Calculations on the V_{O}–Hf_{Al} pair in alpha-Al2O3 (R-3c, rhombohedral) (charge -1, spin 1, about C1 symmetry, nucleus: Hf with 5 O at 2.09 to 2.40 Å, part of the defect and with the most spin) with HSE06 hybrid DFT (remark: hardly checked against measurements for such a metal; the ground state is unsure; the orbital term is left out, and may be large; the isotropic part lacks core polarization) yield a ¹⁷⁷Hf principal hyperfine coupling constant (smallest in magnitude) of 10.2 MHz, a ¹⁷⁷Hf principal hyperfine coupling constant (middle by magnitude) of 12.8 MHz and a largest-magnitude principal value of the ¹⁷⁷Hf hyperfine tensor of 15.7 MHz.
With optB88-vdW//rev-vdW-DF2, we obtain for the reaction (Cp)* → cyclo[CCHCHCHCH]* + H* on Si-terminated hexagonal MoSi2(10-11) (remark: not checked against measurements) a reaction energy with each species adsorbed separately of -0.60 eV.
With r2SCAN meta-GGA, we obtain for an O atom (bonded to 1 In, 2 Ga and 1 Zn; 2.83 Å from the defect) at an O vacancy with one H 3.6 Å away (charge -1; as H on metal; the missing O was bonded to 2 In and 1 Ga; the metals nearest to the vacant site are Zn at 1.5 Å, In at 1.9 Å, Zn at 2.1 Å, Zn at 2.6 Å and Ga at 3.0 Å) in amorphous InGaZnO4 (cooled at 270 K/ps) (remark: such values missed their lab check; a learned potential made the glass; metals trap two of the electrons, and in HSE06 such forms are almost never as stable as charge +1; includes a lasting rearrangement of the glass) a ¹⁷O C_Q of -3.10 MHz and a quadrupolar asymmetry of 0.49.
With r2SCAN meta-GGA, we obtain for interstitial Hf diffusion in zircon (ZrSiO4) (path: the lowest for long-range travel along one line, charge +4) (remark: a rival form or path lies close; not checked against measurements) a migration energy E_m at ΔV/V_0 = -1.5% (hydrostatic) of 1.098 eV, a migration energy E_m at ΔV/V_0 = +1.5% (hydrostatic) of 0.988 eV, a migration energy at -2% biaxial strain in the (001) plane of 1.644 eV, a migration energy at -1% strain under uniaxial stress along [100], most favorable orientation of 1.236 eV and a migration energy at +1% strain under uniaxial stress along [100], most favorable orientation of 0.933 eV.
With binary-encounter-Bethe (BEB) theory on G0W0 levels//ωB97X-D3(BJ), we obtain for gaseous Zr(NEtMe)3 (name: tris(ethylmethylamido)zirconium) (remark: not checked against measurements) a Maxwellian EII rate coefficient at kT_e = 2 eV of 3.4e-15 m³/s, a Maxwellian EII rate coefficient at kT_e = 3 eV of 1.6e-14 m³/s, a Maxwellian EII rate coefficient at kT_e = 5 eV of 7.5e-14 m³/s and a Maxwellian EII rate coefficient at kT_e = 10 eV of 3.2e-13 m³/s.
With rev-vdW-DF2, we obtain for Co(tmeda)Cl2* + SiI3* → Co(tmeda)Cl* + SiClI3* on Co/Si-terminated CoSi2(110) (tmeda: tetramethylethylenediamine) (remark: this method missed its lab check; close to its periodic image, so may depend on the cell's size; only an estimate, as no saddle converged) an activation barrier with respect to the separately adsorbed reactants of 0.80 eV.
With r²SCAN+rVV10 on rev-vdW-DF2 geometries, we obtain for an ordered monolayer of the phosphonic acid C6H6F9O3P (R-PO(OH)2 → RPO3H* + ½ H2, R = 1H,1H,2H,2H-perfluorohexyl) on bare Au(111) (2.29 molecules per nm², 1 per cell) (remark: not checked against measurements; without the herringbone reconstruction) a monolayer formation energy per molecule from the uncoated substrate and the vapor (negative values favorable) of -1.05 eV and a bare-substrate work function of 5.29 eV.
With DD-PBE0 on HSE06 geometries, we obtain for the W_{Hf}–Al_{Zr} pair in HfZrO4 (Pc, monoclinic) (polar orthorhombic phase, Hf and Zr in alternate (001) planes, charge 0, spin 1/2, about C1 symmetry, nucleus: O with 1 W at 1.97 Å, 1 Hf at 2.19 Å and 1 Zr at 2.26 Å, 1.97 Å from the atom with the most spin) an isotropic hyperfine interaction with the oxygen-17 nucleus of 1.01 MHz, an anisotropic ¹⁷O hyperfine coupling constant b (A∥ = a + 2b) of -5.66 MHz, a nuclear quadrupole coupling constant of ¹⁷O of 2.96 MHz and a net unpaired spin inside the atomic Voronoi polyhedron of 0.041 electrons.
With LAK on r²SCAN geometries, we obtain for an O atom (bonded to 3 In and 1 Ga; 2.99 Å from the defect) at an O vacancy with one H 2.0 Å away (charge -1; as H on metal; the missing O was bonded to 3 In; the metals nearest to the vacant site are In at 1.7 Å, In at 1.7 Å, In at 2.2 Å, Ga at 3.6 Å and Ga at 3.6 Å) in amorphous In-Ga-Zn oxide (In:Ga:Zn = 3:1:2) (remark: such values missed their lab check; a learned potential made the glass; metals trap two of the electrons, and in HSE06 such forms are almost never as stable as charge +1; the sign means little, as η is near 1) a ¹⁷O C_Q of 1.51 MHz.
With HSE06 hybrid DFT, we obtain for the N_{O}–Ag_{Zn} pair in wurtzite ZnO (charge 0, spin 1, about C1 symmetry, nucleus: Zn with 3 O at 1.95 to 1.98 Å and 1 N at 1.98 Å, 1.98 Å from the atom with the most spin) (remark: the ground state is unsure; the sign means little, as η is near 1) a zinc-67 nuclear quadrupole coupling constant (NQCC) of 5.39 MHz and a η_EFG of 0.96.
Calculations on the band of the O-H stretch of weakly hydrogen-bonded OH bonded to Al (the lower in wavenumber of 2 such; 6 modes per cell) on (0001) surface of AlN with three quarters of the outermost aluminum atoms bonded to OH and the remainder to H2O (in-plane cell area of 1.0 nm²) with rev-vdW-DF2 (remark: not checked against measurements; the slab has an unscreened polarization field) yield an out-of-plane IR intensity per cell of 38 km/mol.
With r²SCAN molecular dynamics, we obtain for the recoil ejection of CuN from the surface of initially bare Cu(111), then modified (added N: 6.1 per nm²) (kick along the outward normal to the group CuN as a whole with ligands that it shared with its neighbours, which has 5 Cu-Cu, 1 Cu-N and 3 N-Cu bonds to the surface and whose Cu is outermost, 0.66 nm² cell at 0 K, one trajectory after a recoil of 8.445 eV, the departing fragment being the kicked atoms with any ligands that hung on them, less any that have broken away) a backward pull on the departing fragment at 12.96 fs of 4.15 eV/Å, a backward pull on the departing fragment at 25.81 fs of 4.96 eV/Å, a backward pull on the departing fragment at 40.36 fs of 4.25 eV/Å, a backward pull on the departing fragment at 65.44 fs of 0.83 eV/Å, a backward pull on the departing fragment at 96.31 fs of -0.94 eV/Å and a backward pull on the departing fragment at 135.61 fs of 0.42 eV/Å.
Calculations on thermal ALD of RhSi on Si-terminated MnP-type RhSi(011) (axes b < a < c) from Rh(CH2CHCH2)3, then Si3H8 (doses: 10 Pa for 2 s then 100 Pa for 10 s, with 5 s purges) with a mean-field microkinetic model on RPBE//rev-vdW-DF2 (worse than guessing on published processes) (remark: this model missed its lab check; growth from the precursor alone may be false; the precursor already loosens a ligand as it lands; the model has no sink for the precursor's carbon, so any that stays limits growth; no growth of RhSi, with solid C favoured; that may be false, as this functional puts deposition too far uphill) yield a net growth per cycle (GPC) of Rh at 200 °C of 0.079 atoms/nm² and a net growth per cycle (GPC) of Si at 200 °C of 0.079 atoms/nm².
With HSE06 on r²SCAN geometries, we obtain for an O atom (bonded to 3 Ga; 3.53 Å from the defect) at interstitial H (charge -1; as H on metal; nearest metals Ga at 1.5 Å, Ga at 2.3 Å, Ga at 2.9 Å, Ga at 3.3 Å and In at 3.4 Å) in amorphous In-Ga oxide (In:Ga = 1:5) (remark: such values missed their lab check; a learned potential made the glass; usually not the lowest form at this charge) a ¹⁷O C_Q of 5.16 MHz.
Calculations on an O atom (neighbours Ga at 1.81 Å (which has 4 O), Ga at 1.87 Å (4 O), In at 2.20 Å (6 O)) in amorphous In-Ga-O with In:Ga = 1:2 (undefected host, quenched structure no. 6) with r²SCAN ΔSCF (remark: not checked against measurements; a learned potential made the glass) yield an O 1s chemical shift in binding energy, referenced to the average of all O sites in the defect-free film of 0.16 eV.
Calculations on an O atom (of a hydroxyl; neighbours Ga at 1.89 Å (which has 4 O), In at 2.35 Å (6 O), Zn at 2.38 Å (5 O); H at 0.970 Å; 0.97 Å from the defect) at interstitial H (charge +1; as a hydroxyl; nearest metals Ga at 2.4 Å, In at 2.7 Å, Ga at 3.0 Å, Zn at 3.1 Å and Ga at 3.4 Å) in amorphous In-Ga-Zn oxide (In:Ga:Zn = 1:4:1) with LAK on r²SCAN geometries (remark: such values missed their lab check; a learned potential made the glass; the sign means little, as η is near 1) yield a ¹⁷O C_Q of -6.54 MHz and a quadrupolar asymmetry of 0.87.
Calculations on the reaction Ir(MeCp)(cod)* + O* → Ir(cyclo[C(CH2)CHCHCHCH])(cod)* + OH* on Ir(111) precovered with 5.0 O per nm² (1.61 nm² cell, cod: 1,5-cyclooctadiene) with harmonic transition-state theory on optB88-vdW//rev-vdW-DF2 (remark: the same calculation in rev-vdW-DF2 missed its lab check on clean surfaces' barriers; may be too fast, as any rise to the separated fragments isn't counted) yield a log10 of the forward rate constant in s⁻¹ at 200 °C, per site at unit coverages of -1.5, a log10 of the forward rate constant in s⁻¹ at 300 °C, per site at unit coverages of 1.0 and a log10 of the forward rate constant in s⁻¹ at 400 °C, per site at unit coverages of 2.8.
Calculations on the Ia-3 phase of In2O3 with niobium incorporated at 1.56% of its indium sites (4.8×10²⁰ dopants per cm³) (periodically repeated neutral dopants, site with 6 O neighbors and point symmetry 2, r2SCAN lattice constants of the pristine host, no SOC) with TASK on r²SCAN geometries (remark: the same calculation in HSE06 missed its lab check) yield a theoretical band gap change of the undoped host at the same electron concentration in a jellium background of -0.051 eV, an absorption-edge blueshift for the pristine host with as many added electrons and a uniform compensating background of 1.086 eV, a m*_opt (undoped host + jellium, same electron concentration) of 0.395 m0 and a bare plasma energy of the jellium-doped host at the same electron density of 1.83 eV.
Calculations on an extra Ar atom in amorphous Ru50Ta50 (mean over cells, without zero-point energy) with RPBE on rescaled r²SCAN geometries (remark: not checked against measurements; a site's energy may be too low, if the glass itself settled; a most stable site has a host atom moved to another place, and a lower one may have been missed; the chain of hops may not join up in DFT; for H in metallic glasses such barriers are mostly above the measured ones; a learned potential made the glass) yield a diffusion barrier of 2.56 eV.
With RPBE ΔSCF on r²SCAN+rVV10 geometries, we obtain for a Si atom (in C6H14NSi; bonded to N, and to 3 Pd of the surface) of reacted SiH3(NiPr2) (split into C6H14NSi (on Pd) and 3 × H (on Pd)) on adsorbate-free Pd (111) facet (adsorbed at an areal density of 0.95/nm²) (remark: its lab check passed, but had no case like this; other products may be lower) a Si 2p3/2 core-level binding energy (CLBE, Fermi-level reference, aligned to one measured peak) of 99.71 eV.
With r2SCAN meta-GGA, we obtain for vacancy-assisted Ca migration in TiSi2 (Fddd, orthorhombic) (on the Si sublattice, in a pair with one Si vacancy, cell setting with a < b < c) a calcium Bader net charge in the minimum-energy state of 1.11 e, a magnetic moment of Ca in the lowest-energy state of 0 μ_B, a relaxation volume in the lowest-energy state of 11.0 Å³, a closest Ca-Ti contact in the lowest-energy structure of 2.58 Å and a closest Ca-Si contact in the lowest-energy structure of 2.75 Å.
Calculations on an O atom (bonded to 2 In and 2 Zn; 3.07 Å from the defect) at interstitial H (charge -1; as a hydroxyl; nearest metals Zn at 2.5 Å, Zn at 2.7 Å, In at 2.8 Å, In at 2.8 Å and In at 3.0 Å) in amorphous In-Zn-O with In:Zn = 1:1 with HSE06 on r²SCAN geometries (remark: such values missed their lab check; a learned potential made the glass; it may ionize in a larger cell; metals trap two of the electrons, and in HSE06 such forms are almost never as stable as charge +1) yield a ¹⁷O C_Q of -2.19 MHz.
Calculations on O vacancy with added S near the amorphous HfO2/amorphous InGaZnO4 interface (in the amorphous HfO2, 0.0 Å away from interface 1) with HSE06 hybrid DFT (remark: one site in one model; includes a wider rearrangement of the stack; not checked against measurements) yield a sulfur binding energy (positive when bound, relative to the free atom) for a charge-conserving reaction at q = +1 of 4.04 eV and a sulfur binding energy (positive when bound, relative to the free atom) for a charge-conserving reaction at q = 0 of 4.78 eV.
Calculations on θ-CuAl2 (112)[1-10] STGB containing Ni substituted for Cu (areal solute density 1.21 atoms/nm²) with r²SCAN + Landauer transport (remark: this method missed its lab check on pure metals' clean boundaries; may include another fault beside the boundary; a lower structure may exist; may not be converged) yield an added area-specific resistance vs. the undoped boundary of 0.016 fΩ m², a RA of 0.604 fΩ m², an electron reflection coefficient R (mean) of 37.5 % and a ballistic Landauer conductance per unit area of 0.6211 ×10¹⁵ S/m².